First-principles data

amorphous In-Ga-Zn oxide (In:Ga:Zn = 3:1:1), mean spectrum of 64 random O atoms, defect-free, 1 eV broadening, energy scale calibrated to ZnO's measured peak by r2SCAN with a full core hole (remark: not checked against measurements; a learned potential made the glass) → maximum cross-section σ<sub>max</sub> of the 1st of 2 O K-edge absorption peaks 0.94 Mb, cross section at the 2nd of 2 maxima in the O K-edge NEXAFS 0.75 Mb
amorphous In-Ga-Zn oxide (In:Ga:Zn = 1:4:1), O atom (neighbours Ga at 1.87 Å (which has 4 O), Ga at 1.89 Å (5 O), Ga at 2.14 Å (6 O)), defect-free, quenched sample 6, 1 eV broadening, energy scale calibrated to ZnO's measured peak by LAK with a full core hole on r2SCAN geometries (remark: not checked against measurements; a learned potential made the glass) → maximum cross-section σ<sub>max</sub> of the 1st of 3 O K-edge absorption peaks 1.03 Mb, cross section at the 2nd of 3 maxima in the O K-edge NEXAFS 0.69 Mb, oxygen K-edge X-ray absorption cross section at peak 3 of 3 0.40 Mb
amorphous In-Ga-Zn oxide (In:Ga:Zn = 1:1:4), O atom (neighbours Ga at 1.86 Å (which has 4 O), Zn at 1.93 Å (4 O), In at 2.13 Å (3 O); 2.64 Å from the defect) at an O vacancy (charge 0; the missing O was bonded to 1 In and 2 Zn; nearest metals Zn at 1.6 Å, Zn at 1.7 Å, In at 1.8 Å, Zn at 2.8 Å and In at 3.0 Å), 1 eV broadening, energy scale calibrated to ZnO's measured peak by r2SCAN with a full core hole (remark: not checked against measurements; a learned potential made the glass) → maximum cross-section σ<sub>max</sub> of the 1st of 2 O K-edge absorption peaks 1.15 Mb, cross section at the 2nd of 2 maxima in the O K-edge NEXAFS 0.41 Mb
amorphous In-Zn oxide (In:Zn = 5:1), O atom (neighbours Zn at 1.93 Å (which has 4 O), In at 2.07 Å (6 O), In at 2.10 Å (5 O)), defect-free, quenched sample 6, 1 eV broadening, energy scale calibrated to ZnO's measured peak by r2SCAN with a full core hole (remark: not checked against measurements; a learned potential made the glass) → maximum cross-section σ<sub>max</sub> of the 1st of 4 O K-edge absorption peaks 0.92 Mb, cross section at the 2nd of 4 maxima in the O K-edge NEXAFS 0.67 Mb, oxygen K-edge X-ray absorption cross section at peak 3 of 4 0.62 Mb, O K-edge NEXAFS peak height (absolute cross section, 4th of 4 peaks) 0.37 Mb